Computed values

1. metathesis reaction TiF₄ + Ga(CH₃)₃ → Ti(CH₃)F₃ + Ga(CH₃)₂F in the gas phase: ωB97M-V//ωB97X-D3(BJ) (remark: not checked against measurements) Δ_rH(298 K) 54.0 kJ mol⁻¹, Δ_rG(100 °C, 1 bar) 45.0 kJ mol⁻¹, Δ_rG(200 °C, 1 bar) 42.3 kJ mol⁻¹, Δ_rG(300 °C, 1 bar) 39.6 kJ mol⁻¹, Δ_rG(400 °C, 1 bar) 36.7 kJ mol⁻¹
2. one Ta atom adsorbed on 2% biaxially tensile-strained free-standing pristine monolayer h-BN, initial adsorption site, periodic layer of 72 atoms per supercell: r²SCAN+rVV10 HOMO level, with the atom-side vacuum level as zero -4.02 eV, energy of the lowest unoccupied state referenced to the atom-side vacuum level -2.60 eV
3. normal spinel magnesium aluminate, Ni replacing Al: r²SCAN with HSE06 band edges (remark: less sure for a partly filled d or f shell; the host's gap may be too narrow; this method missed its lab check) charge-state transition level (+/0) referenced to the VBM 2.32 eV, donor ionization energy (+/0) 4.86 eV, acceptor ionization energy (0/-) 3.09 eV, charge-state transition level (0/-) under the CBM 4.09 eV
4. C-type yttrium oxide, Zr replacing Y paired with the Y vacancy, charge -1, spin 1/2, on the Y site with 6 O at a mean 2.28 Å and the Y site with 6 O at a mean 2.28 Å, about C1 symmetry, nucleus: Y with 6 O at 2.23 to 2.32 Å, 2.3 Å from the atom with the most spin: PBEsol on HSE06 geometries (remark: this charge is never the stable one; the isotropic part lacks core polarization) A_iso(⁸⁹Y) 5.42 MHz, ⁸⁹Y dipolar hyperfine coupling constant T (A∥ = A_iso + 2T) -0.43 MHz
5. a-GaZnO (Ga:Zn = 1:5), O atom (bonded to 4 Zn at 1.93 to 2.01 Å), quenched, defect-free, sample ID 3: LAK on r²SCAN geometries (remark: such values missed their lab check; a learned potential made the glass) ¹⁷O quadrupolar coupling constant C_Q 2.56 MHz
6. gallium arsenide (GaAs) (F4̄3m), ordered alloy formed by replacing 1 out of every 8 As atoms with Si, neutral Ga₈As₇Si supercell, space group F4̄3m, (111)[112̄] shear, all other stress components relaxed: HSE06 on r²SCAN geometries (remark: not checked against measurements; a rough estimate, from a coarse k-mesh; earlier instabilities weren't tested) theoretical shear strength estimated at the r2SCAN peak-stress strain 6.67 GPa
7. hafnium oxide (HfO₂) (Pca2₁), interstitial O, charge 0, at a 3-fold site of O, C1 symmetry, atom: the defect's O, with 1 O and 4 Hf as neighbours: r²SCAN on-site IFC along the stiffest principal axis (rest of the lattice fixed) 34.2 eV/Å², second-largest eigenvalue of the single-atom Hessian (all other atoms frozen) 15.2 eV/Å², self-force constant along the softest principal axis with the rest of the lattice frozen 5.50 eV/Å²
8. near-interface N vacancy complexed with 2 F atoms at Al₂O₃/Al₀.₂₅Ga₀.₇₅N(0001), 1.5 Å into the Al₀.₂₅Ga₀.₇₅N from its (0001) gallium-face interface with Al₂O₃ (interface 1): r²SCAN (remark: one site in one model; the defect moves or rebonds away from this site; includes a wider rearrangement of the stack; not checked against measurements) passivation energy ΔE_pass w.r.t. molecular F₂ at E_F − E_VBM = E_g/2 in Al₀.₂₅Ga₀.₇₅N (< 0 if exothermic) -7.16 eV, passivation reaction energy (negative if exothermic) from 2 HF, releasing H2 (Fermi level at mid-gap of Al0.25Ga0.75N) -1.52 eV